Simulation summary

the aqueous cleavage of the Si-O bond of Si(OH)2F-OH by H2F3⁻ (3 further explicit waters, etchant at 1 mol/L, associative path) was studied in PBE0-D3(BJ)/SMD//B3LYP-D4 (remark: this method missed its lab check), where its Gibbs energy barrier at 25 °C (largest rise from the reactants or any minimum reached first) equals 38.9 kJ/mol and its log10 of the Eyring rate per bond in s⁻¹ (25 °C, 1 mol/L of etchant) equals 6.0. Within ωB97M-V/SMD//B3LYP-D4, the aqueous cleavage of the Si-H bond of Si-H on the dimer of a nine-atom cage cut from Si(100) and capped with H (a cluster model of silicon) by HF2⁻ with NH4⁺ (associative mechanism, 3 additional explicit waters, preformed etchant complex at 1 mol/L) (remark: this method missed its lab check) is found to have a Gibbs energy barrier at 25 °C (largest rise from the reactants or any minimum reached first) of 117.6 kJ/mol and a log10 of the Eyring rate per bond in s⁻¹ (25 °C, 1 mol/L of preassociated etchant) of -7.8. Within LC-ωPBE-D3(BJ)/SMD//B3LYP-D4, Ti-O bond breaking by H2O in the water-solvated Ti(OH)3-OTi(OH)3 cluster model of TiO2 (cluster-continuum, 1 added explicit waters, pure H2O, hydrolysis path) (remark: this method missed its lab check; the metal has fewer neighbors than in many solids, so may react far more easily than its film; the metal may hold too few waters; ωB97M-V's barriers on metals are below measured ones; forms with a further bridge, which can be much lower, were left out) is found to have a Gibbs energy barrier at 25 °C (largest rise from the reactants or any minimum reached first) of 48.4 kJ/mol and a log10 of the Eyring rate per bond in s⁻¹ (25 °C, in pure water) of 4.3. the breaking of the zinc–oxygen bond by aqueous HF2⁻ in the Zn(OH)(H2O)2–OZn(OH)(H2O)2 cluster model of indium, gallium, zinc or tin oxide (for example IGZO or ITO) (3 additional explicit water molecules, 1 M etchant, pathway in which the metal first binds the incoming group) was studied in LC-ωPBE-D3(BJ)/SMD//B3LYP-D4 (remark: this method missed its lab check; the metal has fewer neighbors than in many solids, so may react far more easily than its film; the metal may hold too few waters; ωB97M-V's barriers on metals are below measured ones; forms with a further bridge, which can be much lower, were left out), where its Gibbs energy barrier at 25 °C (largest rise from the reactants or any minimum reached first) equals 48.4 kJ/mol. Within LC-ωPBE-D3(BJ)/SMD//B3LYP-D4, the aqueous Si-N bond scission in Si(OSiH3)(NH2)2-NHSiH3, a silicon oxynitride cluster, by HF in the presence of HCl (3 more waters included explicitly, 1 mol dm⁻³ etchant with its components already associated, proceeds associatively, not by the lowest path found) (remark: this method missed its lab check; ωB97M-V's Si-N barriers are far below those from measured etch rates) is found to have a Gibbs energy barrier at 25 °C (largest rise from the reactants or any minimum reached first) of 37.2 kJ/mol. the oxidative attack of HO2⁻ on the Si–Si bond of the SiF3–SiH2SiH3 cluster model of Si in water (with 3 extra water molecules treated explicitly, 1 mol L⁻¹ etchant, oxidation via a multistep mechanism) was studied in ωB97M-V/C-PCM//B3LYP-D4 (remark: this method missed its lab check; another path, with a much lower barrier, may be taken instead), where its Gibbs energy barrier at 25 °C (largest rise from the reactants or any minimum reached first) equals 69.0 kJ/mol and its log10 of the Eyring rate per bond in s⁻¹ (25 °C, 1 mol/L of etchant) equals 0.7. aqueous-phase scission of the indium–antimony bond in In(OH)2(H2O)-SbH2 (a molecular model for InSb) by HBr (microsolvated by 3 additional H2O, c(preassociated etchant) = 1 mol/L, entering ligand first adds to the metal center) was studied in r2SCAN-D4/SMD//B3LYP-D4 (remark: this method missed its lab check; the metal has fewer neighbors than in many solids, so may react far more easily than its film; the metal may hold too few waters; ωB97M-V's barriers on metals are below measured ones), where its Gibbs energy barrier at 25 °C (largest rise from the reactants or any minimum reached first) equals 125.5 kJ/mol and its log10 of the Eyring rate per bond in s⁻¹ (25 °C, 1 mol/L of preassociated etchant) equals -9.2. the Si(NH2)(OH)2-NH2 + H3O⁺ acid hydrolysis reaction in water (Si–N cleavage, silicon nitride cluster model) (etchant conc. 1 M, 3 added explicit waters, 2nd alternate to the lowest path located, associative type) was studied in LC-ωPBE-D3(BJ)/SMD//B3LYP-D4 (remark: this method missed its lab check; ωB97M-V's Si-N barriers are far below those from measured etch rates), where its Gibbs energy barrier at 25 °C (largest rise from the reactants or any minimum reached first) equals 35.9 kJ/mol. the In(NH2)2(NH3)-NHIn(NH2)2(NH3) + H2O2(aq) In-N bond-cleavage step without O-O scission, on a cluster model of InN (3 additional explicit water molecules, 1 M etchant, pathway in which the metal first binds the incoming group) was studied in LC-ωPBE-D3(BJ)/SMD//B3LYP-D4 (remark: this method missed its lab check; the metal has fewer neighbors than in many solids, so may react far more easily than its film; the metal may hold too few waters; ωB97M-V's barriers on metals are below measured ones; forms with a further bridge, which can be much lower, were left out), where its Gibbs energy barrier at 25 °C (largest rise from the reactants or any minimum reached first) equals 46.3 kJ/mol and its log10 of the Eyring rate per bond in s⁻¹ (25 °C, 1 mol/L of etchant) equals 4.7. Within ωB97M-V/SMD//B3LYP-D4, the aqueous cleavage of the Ge-H bond of Ge(GeH3)3-H (a cluster model of germanium) by water (helped by NH3) (3 further explicit waters, etchant at 1 mol/L, direct path with no adduct) (remark: this method missed its lab check; ωB97M-V's barriers for Ge and SiGe are far above those from measured etch rates) is found to have a Gibbs energy barrier at 25 °C (largest rise from the reactants or any minimum reached first) of 150.2 kJ/mol, a log10 of the Eyring rate per bond in s⁻¹ (25 °C, 1 mol/L of etchant) of -13.5 and a log10 of the second-order Eyring rate constant per bond in L mol⁻¹ s⁻¹ (25 °C, dilute limit) of -13.5. Within LC-ωPBE-D3(BJ)/SMD//B3LYP-D4, Si–Si bond scission by aqueous OH⁻ in SiF3-Si(SiH3)(GeH3)2 (SiGe cluster model) (3 additional explicit water molecules, 1 M etchant, associative mechanism) (remark: this method missed its lab check) is found to have a Gibbs energy barrier at 25 °C (largest rise from the reactants or any minimum reached first) of 65.5 kJ/mol and a log10 of the Eyring rate per bond in s⁻¹ (25 °C, 1 mol/L of etchant) of 1.3. Within ωB97M-V/SMD//B3LYP-D4, the HF2⁻-induced splitting of the Si–N bond of the water-solvated silicon nitride cluster SiF3-NHSi(NH2)3 (3 additional explicit water molecules, 1 M etchant, associative mechanism) (remark: this method missed its lab check; another path, with a much lower barrier, may be taken instead; ωB97M-V's Si-N barriers are far below those from measured etch rates) is found to have a Gibbs energy barrier at 25 °C (largest rise from the reactants or any minimum reached first) of 42.9 kJ/mol and a log10 of the Eyring rate per bond in s⁻¹ (25 °C, 1 mol/L of etchant) of 5.3. Within ωB97M-V/SMD//B3LYP-D4, the aqueous cleavage of the Al-N bond of Al(OH)F(H2O)-NHAl(OH)2(H2O) (a cluster model of AlN) by acid hydrolysis with H3O⁺ (3 further explicit waters, etchant at 1 mol/L, hydrolysis) (remark: this method missed its lab check; the metal has fewer neighbors than in many solids, so may react far more easily than its film; the metal may hold too few waters; ωB97M-V's barriers on metals are below measured ones; forms with a further bridge, which can be much lower, were left out) is found to have a Gibbs energy barrier at 25 °C (largest rise from the reactants or any minimum reached first) of 73.5 kJ/mol and a log10 of the Eyring rate per bond in s⁻¹ (25 °C, 1 mol/L of etchant) of -0.1. the aqueous cleavage of the Si-H bond of Si-H on the dimer of a nine-atom cage cut from Si(100) and capped with H (a cluster model of silicon) by NH2O⁻ (etchant conc. 1 M, 3 added explicit waters, 2nd alternate to the lowest path located, associative type) was studied in ωB97M-V/C-PCM//B3LYP-D4 (remark: this method missed its lab check; rough, as a constrained structure stands in for a saddle), where its Gibbs energy barrier at 25 °C (largest rise from the reactants or any minimum reached first) equals 76.8 kJ/mol. Within LC-ωPBE-D3(BJ)/SMD//B3LYP-D4, Si-O bond breaking by H2O in the water-solvated Si(OH)F2-OSiH3 cluster model of SiO2 (1 additional explicit water molecule(s), neat water, associative pathway) (remark: this method missed its lab check) is found to have a Gibbs energy barrier at 25 °C (largest rise from the reactants or any minimum reached first) of 65.5 kJ/mol and a log10 of the Eyring rate per bond in s⁻¹ (25 °C, in pure water) of 1.3. Within PBE0-D3(BJ)/SMD//B3LYP-D4, the aqueous cleavage of the Si-O bond of Si(OH)3-OAs(OH)2 (a cluster model of arsenic-doped oxide) by HF2⁻ with NH4⁺ (3 further explicit waters, etchant at 1 mol/L, its parts already together, associative path) (remark: this method missed its lab check) is found to have a Gibbs energy barrier at 25 °C (largest rise from the reactants or any minimum reached first) of 42.3 kJ/mol and a log10 of the Eyring rate per bond in s⁻¹ (25 °C, 1 mol/L of preassociated etchant) of 5.4.